Computed values

molybdenum monocarbide (MoC) in P-6m2, no. 187, vacancy-mediated Rh diffusion, substitutional on the C site, paired with V_C; r2SCAN (remark: not checked against measurements; the host rearranges differently round the pair and the lone vacancy); solute–vacancy binding enthalpy at 0 K (positive when the pair is bound) 1.05 eV
tantalum(IV) carbide (TaC) in Fm-3m, no. 225, vacancy-mediated La diffusion, substitutional on the Ta site, paired with V_Ta; optB86b-vdW on r²SCAN geometries (remark: not checked against measurements); solute–vacancy binding enthalpy at 0 K (positive when the pair is bound) -0.06 eV
tantalum(III) nitride (TaN) in P-62m, no. 189, vacancy-mediated Mn diffusion, substitutional on the Ta site, paired with V_Ta; RPBE on r²SCAN geometries (remark: not checked against measurements; may not be converged with the cell's size); solute–vacancy binding enthalpy at 0 K (positive when the pair is bound) -0.32 eV
Ti2AlC in P63/mmc, no. 194, vacancy-mediated Fe diffusion, substitutional on the Al site, paired with V_Al; PBEsol on r²SCAN geometries (remark: not checked against measurements); solute–vacancy binding enthalpy at 0 K (positive when the pair is bound) 0.15 eV